With transition-state theory on rev-vdW-DF2//r2SCAN+rVV10, we obtain for (cyclopentadienyl)tris(dimethylamido)hafnium adsorbed on a full inhibitor layer of trimethylamine (bound by NMe3 → C3H8N* + ½ H2; 3.2 per nm²) on clean (0001) facet of Ru (1.57 nm² supercell, gas pressure 10 Pa) (remark: not checked against measurements; with estimated vibrations) a log10 of the fractional coverage of physisorbed or chemisorbed intact molecules in equilibrium with the gas at 250 °C, not counting reactions of -9.3.
With transition-state theory on HSE06-D3(BJ)//r2SCAN+rVV10, we obtain for chlorotrimethylsilane adsorbed on methylated amorphous SiO2 (a model of SiOCH), with 2.8 Si-CH3 and 1.4 OH per nm² (1.45 nm² cell, gas at 10 Pa) (remark: not checked against measurements; one patch of a glass that a learned potential made; the slab may have a lower form) a log10 of the fractional coverage of physisorbed or chemisorbed intact molecules in equilibrium with the gas at 250 °C, not counting reactions of -6.0.
With transition-state theory on ωB97M-V//r2SCAN+rVV10, we obtain for tetrakis(ethylmethylamido)hafnium adsorbed on a full inhibitor layer of acetic acid (bound by AcOH + NH2* → C2H3O2* + NH3; 4.3 per nm²), less one molecule per cell, on amorphous Si3N4 with 4.3 NH2 and 4.3 NH per nm² (1.16 nm² cell, gas at 10 Pa) (remark: not checked against measurements; crowded by its periodic images; one patch of a glass that a learned potential made; the slab has a lower form; with estimated vibrations) a log10 of the fractional coverage of physisorbed or chemisorbed intact molecules in equilibrium with the gas at 250 °C, not counting reactions of -5.9.
Calculations on bis(cyclopentadienyl)dihydridomolybdenum adsorbed on a full inhibitor layer of acetylacetone (enol) (bound by Hacac → C5H7O2* + ½ H2; 2.7 per nm²), less one molecule per cell, on clean (110) facet of W (1.48 nm² supercell, gas pressure 10 Pa) with transition-state theory on optB88-vdW//r2SCAN+rVV10 (remark: not checked against measurements; with estimated vibrations) yield a log10 of the fractional coverage of physisorbed or chemisorbed intact molecules in equilibrium with the gas at 250 °C, not counting reactions of 0.0.
With transition-state theory on optB88-vdW//r2SCAN+rVV10, we obtain for MoCl5 adsorbed on a full inhibitor layer of pivalic acid (bound by tBuCOOH → C5H9O* + O* + ½ H2; 2.6 per nm²) on clean (110) facet of Mo (1.54 nm² supercell, gas pressure 10 Pa) (remark: not checked against measurements; it binds more strongly between the inhibitors; the adsorbed precursor is ionized, so this holds only at about one per cell; with estimated vibrations) a log10 of the fractional coverage of physisorbed or chemisorbed intact molecules in equilibrium with the gas at 400 °C, not counting reactions of -6.4.
Calculations on bis(ethylcyclopentadienyl)ruthenium adsorbed on a full inhibitor layer of acetic acid (bound by AcOH + OH* → C2H3O2* + H2O; 5.4 per nm²), less one molecule per cell, on amorphous Al$_{2}$O$_{3}$ surface with an OH density of 7.2 nm⁻² (1.11 nm² supercell, gas pressure 10 Pa) with transition-state theory on ωB97M-V//r2SCAN+rVV10 (remark: not checked against measurements; one patch of a glass that a learned potential made; the reference layer relaxed to a lower form; the slab has a lower form; with estimated vibrations) yield a log10 of the fractional coverage of physisorbed or chemisorbed intact molecules in equilibrium with the gas at 250 °C, not counting reactions of -5.8.
Calculations on (cyclopentadienyl)tris(dimethylamido)hafnium adsorbed on a full inhibitor layer of butyl(dimethylamino)dimethylsilane (bound by SiMe2(nBu)(NMe2) → SiC8H20N* + ½ H2; 1.3 per nm²) on clean (111) facet of Cu (1.48 nm² supercell, gas pressure 10 Pa) with transition-state theory on r2SCAN+rVV10 (remark: not checked against measurements; with estimated vibrations) yield a log10 of the fractional coverage of physisorbed or chemisorbed intact molecules in equilibrium with the gas at 250 °C, not counting reactions of -7.1.
Calculations on butanethiol adsorbed on amorphous HfO$_{2}$ with 6.7 × 10¹⁴ F atoms/cm² (1.19 nm² supercell, gas pressure 10 Pa) with transition-state theory on HSE06-D3(BJ)//r2SCAN+rVV10 (remark: not checked against measurements; includes a rearrangement of the surface; one patch of a glass that a learned potential made; the slab has a lower form) yield a log10 of the fractional coverage of physisorbed or chemisorbed intact molecules in equilibrium with the gas at 250 °C, not counting reactions of -0.5.